At the r2SCAN+rVV10 level, the reaction SiH3(NiPr2) → SiH2(NiPr2)* + H* (SiH3(NiPr2) = (diisopropylamino)silane) at a full inhibitor layer of aniline (bound by aniline → C6H6N* + ½ H2; 2.6 per nm²), less one molecule per cell, on bare Mo(110) (1.54 nm² cell) (remark: not checked against measurements; from a constrained structure, not a true saddle; the true top may be higher) shows an E_TS relative to the separated reactants of -3.38 eV and an activation energy from the adsorbed state of 0.19 eV.

At the binary-encounter-Bethe (BEB) theory on Hartree-Fock orbitals with an ωB97M-V threshold level, gaseous RhH (name: rhodium monohydride) (remark: not checked against measurements; Hartree-Fock's electronic state may differ from DFT's) shows a Maxwellian EII rate coefficient at kT_e = 2 eV of 3.8e-16 m³/s, a Maxwellian EII rate coefficient at kT_e = 3 eV of 2.4e-15 m³/s, a Maxwellian EII rate coefficient at kT_e = 5 eV of 1.3e-14 m³/s and a Maxwellian EII rate coefficient at kT_e = 10 eV of 5.5e-14 m³/s.

At the scalar-relativistic ωB97M-V level, an isolated pair of neutral Te and Tl atoms (lowest electronic state found, relative to the separate atoms) (remark: not checked against measurements; lacks spin-orbit coupling, which matters here) shows an interatomic potential at 2 Å of 2.908 eV, an interatomic potential at 2.2 Å of -0.429 eV and an interatomic potential at 2.4 Å of -1.778 eV.

At the r2SCAN+rVV10 level, (Zn, Si) co-doped layered hexagonal AlN with 8.33% Zn and 8.33% Si on the cation sites, layers held flat (clamped to the wurtzite phase's (0001) plane at +3% biaxial strain, one quasi-random Al40Zn4Si4N48 cell) shows an ECN(N) of 4.0 and a mean bond length at N sites of 1.884 Å.

According to rev-vdW-DF2//r2SCAN+rVV10, HNMe2 adsorbed on hydroxylated anatase TiO2(001), with 4.7 terminal OH per nm² (coverage 0.78 per nm², intact) (remark: not checked against measurements; the real surface's reconstruction is left out; at best metastable, as a reacted form is lower in r2SCAN+rVV10) has an adsorption energy, defined as E(adsorbate/surface) − E(surface) − E(free adsorbate) of -1.01 eV.

At the rev-vdW-DF2 level, CCCCC(ads) → CCCC(ads) + C(ads) on Al-terminated Al₃Ta(110) (remark: this method missed its lab check) shows a barrier height from the adsorbed reactant to the transition state of 1.27 eV.

At the transition-state theory on optB88-vdW//r2SCAN+rVV10 level, the reaction N-H* + BCl3 → N-BCl2* + HCl on amorphous Si₂N₂O surface terminated with 1.7 NH₂, 3.4 OH and 3.4 NH groups per nm² (1.18 nm² cell, gas at 10 Pa) (remark: r2SCAN+rVV10 missed its lab check on sticking probabilities; its edge-sharing tetrahedra may be unusually reactive; one patch of a glass that a learned potential made; the slab has a lower form; with estimated vibrations) shows a log10 of the reaction probability at 250 °C of 0.0.

At the rev-vdW-DF2 level, adsorbed CHCHCHCHCHC on N/Ti-terminated TiN(100) (remark: this method missed its lab check) shows a formation energy relative to CH₄(g) and H₂(g) of 8.49 eV.

According to optB88-vdW//r2SCAN+rVV10, the reaction RuO4 → RuO3* + O* at a full inhibitor layer of hexafluoroacetylacetone (enol) (bound by Hhfac → C5HO2F6* + ½ H2; 2.7 per nm²), less one molecule per cell, on pristine Cu(111) (1.48 nm² cell) (remark: not checked against measurements; an unconfirmed saddle; the inhibitors move aside, over an unknown barrier) has an E_TS relative to the separated reactants of -2.16 eV, an activation energy from the adsorbed state of 0.66 eV and a shift of the transition-state energy by the inhibitor, inhibited less uninhibited surface, each at its best site of -0.26 eV.

According to LAK with a full core hole on r2SCAN geometries, an O atom (of a hydroxyl; neighbours Ga at 2.02 Å (which has 5 O), Zn at 2.02 Å (5 O), Ga at 2.08 Å (5 O); H at 0.970 Å; 0.97 Å from the defect) at interstitial H (charge +1; as a hydroxyl; nearest metals Ga at 2.4 Å, Ga at 2.7 Å, Zn at 2.7 Å, Ga at 2.8 Å and Ga at 3.2 Å) in InGaZnO₄ with an amorphous structure (1 eV broadening, energy scale calibrated to ZnO's measured peak) (remark: such values missed their lab check; a learned potential made the glass; includes a lasting rearrangement of the glass) has an oxygen K-edge XAS onset (0.25 Mb cross-section threshold) of 533.89 eV, a centre of gravity of the oxygen K-edge X-ray absorption spectrum over 528–548 eV of 539.79 eV, an E_peak (O K-edge XAS, peak 1 of 2) of 536.4 eV and an O K-edge photoabsorption peak location (no. 2 of 2) of 542.8 eV.

According to r2SCAN+rVV10//rev-vdW-DF2, scission of NO* to N* + O* on MnP-structured RhSi(011) with Si termination (axes b < a < c) (remark: not checked against measurements) has a ΔE_rxn (species adsorbed separately) of -1.20 eV.

At the RPBE//rev-vdW-DF2 level, the reaction CoH(PF3)* → CoH* + PF3* on Si-terminated CoSi2(111) (remark: the barrier may be too low, as DFT didn't follow the whole path) shows a barrier height from the adsorbed reactant to the transition state of 1.36 eV.

According to PBEsol, wurtzite AlN with Nd on 4.17% of the cation sites (stress-free, one quasi-random Al46Nd2N48 cell, single domain) (remark: not checked against measurements) has a piezoelectric stress constant e33 of 1.61 C/m², a piezoelectric stress constant e31 of -0.63 C/m², a piezoelectric stress constant e15 of -0.40 C/m² and an effective e31 of a clamped film of -1.16 C/m².

At the PBEsol level, Ti lattice sites left vacant at random in titanium trialuminide (I4/mmm) (D022 structure, 12.0 per 100 lattice sites, or 48% of the Ti sites) (remark: many defects may have changed form on relaxing; a cell changed shape, which a film might not allow) shows a ρ of 2.90 g/cm3 and a (V − V_perfect)/V_perfect at equal number of lattice sites (uncertainty ≥ 0.5 pp) of -2.7 %.

At the optB88-vdW//r2SCAN+rVV10 level, the reaction [C2H3O2]* + Ru(EtCp)(NC4H4) → EtCp* + [C2H3O2]Ru(NC4H4) (Ru(EtCp)(NC4H4) = (ethylcyclopentadienyl)(pyrrolyl)ruthenium) at a full inhibitor layer of acetic acid (bound by AcOH + OH* → C2H3O2* + H2O; 3.4 per nm²) on OH-terminated amorphous SiO₂ (4.1 OH nm⁻²) (1.45 nm² cell) (remark: not checked against measurements; a higher saddle may lie on the way; from a constrained structure, not a true saddle; one patch of a glass that a learned potential made; the slab has a lower form) shows an E_TS relative to the separated reactants of 1.71 eV and an activation energy from the adsorbed state of 2.68 eV.

According to PBE0-D3(BJ), the gas-phase reaction MoCl5(NHMe) → MoCl5 + NHMe (remark: not checked against measurements) has a DH_298 (bond dissociation enthalpy) of 138.4 kJ/mol and an entropy of reaction, ΔS_rxn (T = 298 K, P = 1 bar) of 173 J/(mol K).

At the r2SCAN + T-matrix and Boltzmann transport level, Mn on C's site in C (Fd-3m) (charge -1, no free-carrier scattering, 1e20 defects/cm³) (remark: this method missed its lab check on dopants that give free carriers) shows an average inverse relaxation time for phonon-defect scattering at 4 THz (mass term only) of 0.68 ns⁻¹, an average inverse relaxation time for phonon-defect scattering at 6 THz (mass term only) of 5.0 ns⁻¹, an average inverse relaxation time for phonon-defect scattering at 8 THz (mass term only) of 31 ns⁻¹, an average inverse relaxation time for phonon-defect scattering at 12 THz (mass term only) of 370 ns⁻¹, an average inverse relaxation time for phonon-defect scattering at 16 THz (mass term only) of 92 ns⁻¹ and an average inverse relaxation time for phonon-defect scattering at 24 THz (mass term only) of 74 ns⁻¹.

According to r2SCAN-D4//ωB97X-D3(BJ), the gas-phase dissociation GaOBr → GaO + Br (remark: not checked against measurements) has a bond dissociation energy (BDE) at 0 K of 3.19 eV.

According to r2SCAN+rVV10, TiCl4 adsorbed on bare NiO(100) (coverage 0.73 per nm², intact) (remark: no Hubbard U) has a total Bader charge summed over the adsorbate atoms, net of nuclear charge of -0.26 e, an adsorbate-induced shift of the vacuum level of 0.59 eV and a modulus of the adsorbate's Hirshfeld-projected spin magnetic moment of 0.00 Bohr magnetons.

According to r2SCAN-D4/SMD//B3LYP-D4, the wet-etch step in which aqueous OH⁻ cleaves Ge(OH)₃-F at the Ge-F bond (3 further explicit waters, etchant at 1 mol/L, associative path) (remark: this method missed its lab check; the change with temperature is unreliable) has a log10 of the reaction rate per bond in 1/s from the Eyring equation at 80 °C with 1 M etchant of 9.5.

At the r2SCAN-D4//ωB97X-D3(BJ) level, the gas-phase ion-pair formation e⁻ + AlH2(SiMe3) → AlH2⁻ + SiMe3⁺ + e⁻ (remark: not checked against measurements) shows a thermochemical threshold E_th(0 K) of 8.04 eV.

At the HSE06 on r2SCAN geometries level, an O atom (of a hydroxyl; neighbours In at 2.24 Å (which has 5 O), In at 2.31 Å (6 O), In at 2.44 Å (5 O); H at 0.972 Å; 0.97 Å from the defect) at interstitial H (charge -1; as a hydroxyl; nearest metals In at 2.6 Å, In at 2.7 Å, In at 2.7 Å, In at 3.2 Å and In at 3.2 Å) in amorphous In2O3 (remark: such values missed their lab check; a learned potential made the glass; it may ionize in a larger cell; metals trap two of the electrons, and in HSE06 such forms are almost never as stable as charge +1; includes a lasting rearrangement of the glass) shows an oxygen-17 quadrupolar coupling C_Q of -6.24 MHz and a quadrupolar asymmetry parameter η_Q of 0.37.

According to binary-encounter-Bethe (BEB) theory on Hartree-Fock orbitals with an ωB97M-V threshold, gaseous HfF4(OMe2) (name: (dimethyl ether)tetrafluorohafnium) (remark: not checked against measurements; Hartree-Fock's electronic state may differ from DFT's) has a total ionisation cross section σ_ion for 100 eV electrons of 13.2 Å², a total ionisation cross section σ_ion for 200 eV electrons of 11.8 Å², a total ionisation cross section σ_ion for 500 eV electrons of 7.66 Å² and a total ionisation cross section σ_ion for 1000 eV electrons of 4.83 Å².

At the HSE06 on r2SCAN geometries level, monoclinic β-Ga₂O₃ (C2/m) with 8.33% of the Ga atoms replaced by Si (3.2×10²¹ cm⁻³) (periodic array of neutral dopants, site beside 4 O, at the undoped r2SCAN lattice, no spin-orbit coupling) (remark: this method missed its lab check) shows a computed E_g(charged) − E_g(neutral) for the undoped host with as many extra electrons in jellium of -0.297 eV, an increase in the optical gap ΔE_g,opt (undoped host, equal electron density in jellium) of 1.768 eV, an electron effective mass from the plasma frequency (undoped host in jellium, same n) of 0.539 m_e and a Drude plasma frequency of the pristine host with the same electron concentration and a uniform compensating background of 2.85 eV.

According to r2SCAN+rVV10, the band of the C-C stretch of CH bonded to two C (mixed with the bend of CH bonded to two C; the highest in wavenumber of 3 such; 2 modes per cell) at the reacting site after the step OH* + aniline → NHPh* + H2O on hydroxylated (1̄11) surface of monoclinic HfO₂ with 2.3 terminal OH/nm² and 2.3 bridging OH/nm² (1.3 nm² cell) (remark: such values missed their lab check in r2SCAN+rVV10; the product may have lower forms) has a min. harmonic freq. in the band of 1599 cm^-1 and a highest harmonic frequency in the band of 1624 cm^-1.

According to HSE06 on r2SCAN+rVV10 geometries, Al₀.₇₅Sc₀.₂₅N with 8.33% cation-site Y doping in the layered-hexagonal (h-BN-type) phase, layers held planar (stress-free, one quasi-random Al32Sc12Y4N48 cell) (remark: not checked against measurements) has a relative energy with respect to the wurtzite phase of 119.4 meV per formula unit.

According to LDA, ZrO₂:Pb (Pca2₁, 3.12% cation-site substitution, 1.56% of O sites vacant for charge balance) (stress-free, one quasi-random Zr31PbO63 cell, uniform polarization reversal with the polar and spacer layers swapping roles) (remark: not checked against measurements) has a ferroelectric switching energy barrier of 46.5 meV per formula unit, a reaction energy of polarization switching, E_final − E_initial, without dopant rearrangement of 26.6 meV per formula unit and a P_s = ΔP/2 along the c axis of 52.1 μC cm⁻².

At the ωB97M-V/C-PCM//B3LYP-D4 level, the aqueous cleavage of the Si-H bond of Si(AsH2)(SiH3)(OH)-H (a cluster model of silicon with arsenic) by water (3 further explicit waters, in pure water, associative path) (remark: this method missed its lab check) shows a reactant-complex free energy at 25 °C, referenced to the free reactants of 17.2 kJ/mol, a ΔG‡(TS1) relative to separated reactants (Si–O formation + 2 H transfers, 25 °C) of 105.9 kJ/mol, a G(adduct intermediate) − G(separated reactants) at 25 °C of 101.9 kJ/mol, a ΔG‡ of TS2 (Si–H scission with H transfer, 25 °C) measured from the separated reactants of 107.4 kJ/mol and a ΔG(separated reactants → product complex) at 25 °C of -68.2 kJ/mol.

According to r2SCAN+rVV10, Al,V-codoped polar orthorhombic HfO₂ (Pca2₁) with 3.12% Al and 3.12% V on the cation sites (stress-free, one quasi-random Hf30AlVO64 cell, single domain, axis 1 the long one and 3 along the polarization as counted from fluorite) has a clamped-ion piezoelectric stress constant e33 of 0.60 C/m², an e33 (internal-strain contribution) of -2.20 C/m² and an unrelaxed-ion elastic constant C33 of 459 GPa.

According to TASK on r2SCAN geometries, R3m-structured InGaZnO₄ with 7.7×10²⁰ Ta atoms per cubic centimeter in place of 6.25% of its In atoms (crystal with Ga and Zn in separate layers, periodic array of neutral dopants, at the undoped r2SCAN lattice, no spin-orbit coupling) (remark: not checked against measurements) has a ΔE_V on doping (host-core aligned) of 0.010 eV, a Bloch character retained by the valence band edge of 99 %, a Ta contribution to the valence band maximum of 0.0 %, a ΔE_C on doping (host-core aligned) of -0.056 eV, a band-unfolding weight of the CBM state of 99 % and a percentage contribution of tantalum to the conduction band minimum (CBM) of 1.3 %.

At the ωB97M-V//ωB97X-D3(BJ) level, the gas-phase unimolecular decomposition of the WO₂F cation to WOF + O⁺ (remark: not checked against measurements) shows a dissociation energy D_0 of 10.95 eV.

At the rev-vdW-DF2//r2SCAN+rVV10 level, the reaction O-H* + Ru(PhEt)(Et-chd) → O-Ru(Et-chd)(PhEt·H)* (Ru(PhEt)(Et-chd) = (1-ethyl-1,4-cyclohexadiene)(ethylbenzene)ruthenium) on Cu₂O(100) surface bearing 5.6 bridging OH groups per nm², representing the native oxide of copper (1.43 nm² cell) (remark: r2SCAN+rVV10 missed its lab check on barriers; a lower path may exist; crowded by its periodic images) shows an activation energy from the adsorbed state of 1.66 eV.